First-principles data

compound  space group  functional  calculated band-gap energy [eV]
Tl4Mn3Cl12  Im-3m  r²SCAN  0.00